Computed values

compound; space group; system; method; near-Fermi-level density of states (DOS, window half-width ≈ 0.4 eV) [states/eV per atom]
hP12-WB2; P6_3/mmc, hexagonal; Ta dopant on a W site, dopant: Ta, 25%; AM05; 0.259